Computed values

Task: estimate the TPSS result for Cs substituting for Rb in RbMo3Te3 in P63/m (1 in 4) (remark: doubtful: it includes the strain energy of another functional's geometry).
Answer: substitution energy -0.09 eV

Task: estimate the PBE result for a neutral Sn vacancy (V_Sn) in stannite Cu2CdSnSe4 in I-42m, tetragonal (32-atom supercell, referenced to the pure elements) (remark: doubtful: it includes the strain energy of another functional's geometry).
Answer: ΔE_f 1.91 eV

Task: estimate the r2SCAN+D3(BJ) result for an atomically thin sheet of ZrMo2O8 (zirconium molybdenum oxide) in P-3m1, trigonal (1-layer-thick film).
Answer: electron effective mass 0.66 m₀

Task: estimate the PBEsol result for the InAl4P2As3(11-20) surface in R3m, rhombohedral (8.0 Å thick).
Answer: E_surf 0.74 J/m2

Q: What does WC give for a (010) film of InSn (about 10 Å thick ({110} on the underlying cubic axes)) (remark: doubtful)?
A: The mean density of states in a window of roughly ±0.2 eV centred on E_F is 0.512 states/eV per atom.

Q: What does PBE give for the TaAsP(001) surface in P2/m, monoclinic (12.0 Å thick)?
A: The mean NN distance is 2.499 Å, the vertical distance between the film's topmost and bottommost nuclei is 10.30 Å and the shortest interatomic distance is 2.249 Å.

Q: What does PBE give for Zr2AsP3S12 in Pm, monoclinic (remark: doubtful)?
A: The hole effective mass (harmonic mean over directions) is 0.883 m₀.

Task: estimate the r2SCAN+rVV10 result for the B19 MoIr(100) surface in Pmma, orthorhombic (6.7 Å thick).
Answer: mean density of states in a window of roughly ±0.2 eV centred on E_F 1.098 states/eV per atom

Task: estimate the LDA result for a sheet of MoSeTe in R3m (3 layers) (remark: doubtful).
Answer: VBM depth below vacuum 5.42 eV

Task: estimate the PBEsol result for neutral interstitial H (H_i) in Ti5Ge3 (titanium germanide) in P63/mcm, hexagonal (supercell size: 32 atoms).
Answer: max. displacement of host atoms 0.010 Å

Q: What does rev-vdW-DF2 give for a sheet of SnGeBi4Te8 in C2/m (1 layer)?
A: The formation enthalpy is -0.17 eV/atom.

Task: estimate the r2SCAN result for Ga substituting for Si (site 4 of 9) in Sn5Si9 in Cm (1 in 27).
Answer: mean density of states in a window of roughly ±0.4 eV centred on E_F 0.076 states/eV per atom

Task: estimate the r2SCAN+rVV10 result for InBAl8As6Sb4 in Pm, monoclinic (remark: doubtful: it includes the strain energy of another functional's geometry).
Answer: formation enthalpy -0.26 eV/atom

Task: estimate the CHGNet 0.3.0 (machine-learned potential) result for the (10-10) facet of PdNiSi (palladium nickel silicide) in P-62m, hexagonal (5.3 Å thick).
Answer: E_surf 1.09 J/m2

Task: estimate the PBE result for a (010) film of TiRe (about 9 Å thick ({110} on the underlying cubic axes)).
Answer: mean density of states in a window of roughly ±0.2 eV centred on E_F 1.190 states/eV per atom

Q: What does PBEsol give for the (001) surface of orthorhombic NiGe in Pnma (8.8 Å film) (remark: doubtful: it includes the strain energy of another functional's geometry)?
A: The E_surf is 1.79 J/m2.